Simulation summary

Crystal	System	Functional	Result
gaseous SiMe3(acac)	name: (acetylacetonato)trimethylsilane	ωB97X-D3(BJ)	max. bond angle C-Si-O 142 °; bond angle ∠(O–Si–O) 39 °
gaseous SiMe3(OEt)⁺	doublet, cation of: ethoxytrimethylsilane	ωB97X-D3(BJ)	max. bond angle C-Si-O 118 °
gaseous SiMe3(OiPr)⁺	doublet, cation of: isopropoxytrimethylsilane	ωB97X-D3(BJ)	max. bond angle C-Si-O 118 °